Calculations on Heusler Mn$_{2}$VAl (Fm$\bar{3}$m) with DFT-r2SCAN (remark: doubtful) yield a formation energy of -0.4 eV/atom.

With DFT-r2SCAN, we obtain for B2SbAs (Cm) (Cm order with 50% unlike pairs) a formation energy of 0.2 eV/atom.

With DFT-PBEsol, we obtain for Co$_{3}$Au$_{3}$Sn$_{2}$ (P$\bar{4}$m2) (remark: doubtful) a formation energy of 0.1 eV/atom.

Calculations on CaTaNO2 (P4mm) with SevenNet-l3i5 (machine-learned potential) yield a formation energy of -2.3 eV/atom.

With MACE-MPA-0 (machine-learned potential), we obtain for TaNbCo$_{4}$ (P$\bar{3}$m1) (P-3m1 order with 38% unlike pairs) a formation energy of -0.2 eV/atom.

With DFT (LDA), we obtain for CsAg$_{2}$CdF$_{5}$ (Immm) a formation energy of -1.8 eV/atom.

With DFT (LDA), we obtain for NbWRuCu5 (Pmm2) (remark: doubtful: it includes the strain energy of another functional's geometry) a formation energy of 0.3 eV/atom.

With DFT-PBEsol, we obtain for IrNi$_{3}$Cu$_{2}$ (P$\bar{3}$m1) a formation energy of 0.0 eV/atom.

With MS-PBEl, we obtain for Ti$_{4}$CdSiC$_{2}$ (P$\bar{6}$m2) (remark: doubtful: it includes the strain energy of another functional's geometry) a formation energy of -0.7 eV/atom.

With LAK, we obtain for HfGeO$_{4}$ (Cm) a formation energy of -2.8 eV/atom.

With BEEF-vdW, we obtain for Cu$_{7}$Ag$_{2}$ (P$\bar{3}$1m) a formation energy of 0.1 eV/atom.

With MACE-MPA-0 (machine-learned potential), we obtain for Sc$_{3}$ZrPd$_{2}$ (P4/mmm) a formation energy of -0.6 eV/atom.

Calculations on CaGeSe$_{2}$O$_{8}$ (R$\bar{3}$m) with RPA@r²SCAN yield a formation energy of -1.2 eV/atom.

Calculations on Ga$_{3}$Al$_{5}$Sb$_{7}$As (R3m) with DFT-r2SCAN yield a formation energy of -0.3 eV/atom.

With DFT (LDA), we obtain for alpha-B2O3 (P3121) (started as P3121) (remark: doubtful: it includes the strain energy of another functional's geometry) a formation energy of -2.7 eV/atom. When it is measured, the formation enthalpy is -1273.5 kJ/mol (hexagonal, 298 K).

Calculations on In$_{7}$P$_{2}$As$_{3}$Sb$_{2}$ (R3m) with DFT-PBEsol yield a formation energy of -0.1 eV/atom.